DFT results

At the PET-OMat-S (machine-learned potential) level, ordered Ta0.5Nb0.5C [#12] (remark: without LO-TO splitting) shows a highest optical phonon frequency at Γ of 648 cm⁻¹.

According to PBE+D3(BJ), a two-dimensional structure of HfSSe [#164] (1L) has an E_vac − E_CBM of 5.0 eV.

According to MACE-MPA-0 (machine-learned potential), Li4TaBiV2O12 [R3] has a bulk modulus B0 of 95 GPa.

According to PBEsol, a Ta-for-Nb substitution (Ta_{Nb}) in cubic NbC (on 1 of 16 sublattice sites) has a substitution energy E_sub of -0.1 eV.

According to PBE, Pd5CdAs [#123] has a density of states N(E) averaged over approximately EF ± 0.4 eV of 0.382 states/eV per atom.

At the LDA level, the (100) surface of WMoN2 [Pnnm] (7.3 Å film) shows a vacuum work function of 4.9 eV.

At the PBE level, the (001) face of orthorhombic LaScO3 [#62] (8.5 Å thick layer) shows a VBM depth below vacuum of 5.4 eV.

At the LDA level, the (0001) face of gray antimony (Sb) (18.4 Å thick layer) shows a surface energy σ of 0.3 J/m2.

At the r2SCAN level, a neutral N vacancy (V_{N}) (site 1 of 3) in Nb2W2CN3 [#6] (24-atom cell, μi = μi(pure element)) shows a formation energy of 3.4 eV.

According to PBEsol, TaP4 [P4/mmm] has an a-axis length of 5.060 Å, a lattice constant c of 3.183 Å, a ρ_calc of 6.210 g/cm3, an average nearest-neighbor distance ⟨dNN⟩ of 2.293 Å and a shortest interatomic distance of 2.227 Å.

At the PBEsol level, the (010) surface of Ni2PAs [C2/m] (7.0 Å film) shows an average nearest-neighbor distance ⟨dNN⟩ of 2.212 Å, a slab thickness d between the centres of the outermost atoms of 5.905 Å and a shortest interatomic distance of 2.140 Å.

According to r2SCAN, a neutral Ga-on-Al antisite (site 2 of 3) in GaAl3O6 [R3] (70-atom cell, from the pure elements) has a formation energy of 3.2 eV.